First-principles data

YScC (P2/m) (uniaxial strain ε = +0.8% along [010]) was studied in HSE06 (remark: without LO-TO splitting), where its top zone-centre optical mode equals 552 cm^-1.

SnGe<sub>3</sub> (R-3m) (uniaxial strain ε = +3% along [11-20]) was studied in GFN1-xTB (tight binding), where its E<sub>strained</sub> − E<sub>unstrained</sub> equals 4.708 meV atom⁻¹ and its uniaxial tensile stress (negative in compression) equals 1.788 GPa.

Within PBEsol, HfTaVC<sub>2</sub> (C2) (remark: doubtful: it relaxed to a cell whose proportions differ from the given one's by over 8%) is found to have an atomic volume of 12.8 A^3/atom.

KRb3Sr4Bi2As2 (Imm2) was studied in optPBE-vdW, where its m<sub>e</sub>* equals 0.18 mₑ.

Zr<sub>2</sub>AuAg (Cmmm) was studied in r2SCAN, where its mass density equals 10.38 g/cm^3, its average nearest-neighbor distance ⟨d<sub>NN</sub>⟩ equals 3.012 Å, its unit-cell parameter a equals 6.069 Å, its lattice constant b equals 8.439 Å, its cell parameter along the c axis equals 3.044 Å and its mean Ag-site bond distance (CN = 12) equals 3.021 Å.

Within HSE06, Zr<sub>2</sub>AgAl (P4/mmm) is found to have a Debye temperature from elastic wave velocities of 299.0 K.

Sn<sub>2</sub>GeSi<sub>9</sub> (P3m1) was studied in PBEsol, where its mean density of states in a window of roughly ±0.4 eV centred on E<sub>F</sub> equals 0.134 states/eV per atom, its Voigt–Reuss–Hill shear modulus equals 43.14 GPa, its aggregate Young's modulus Y (VRH) equals 109.3 GPa, its elastic stiffness c11 equals 135.8 GPa, its elastic stiffness c12 equals 57.01 GPa and its elastic stiffness c13 equals 35.46 GPa.

Within r²SCAN+D3(BJ), Re<sub>3</sub>S<sub>5</sub>Se (P3m1) is found to have a lowest optical phonon frequency at Γ (imaginary shown as negative) of 23.04 cm^-1.

Within r2SCAN, Ti3MoIr2 (Cmmm) is found to have an atomic volume of 15.0 A^3/atom.

RuS<sub>2</sub> (P4<sub>2</sub>/mnm) was studied in PBEsol, where its formation energy per atom equals -0.37 eV per atom. Experiment gives RuS2 (Pa-3) a formation enthalpy of -47 kcal/mol (298 K).

Al4PN3 (Pm-3m) was studied in PET-OMat-S (machine-learned potential), where its Debye temperature from elastic wave velocities equals 920.1 K.

TiTaAlC (P-3m1) was studied in LDA+SOC, where its calculated VBM–CBM gap equals 0.00 eV.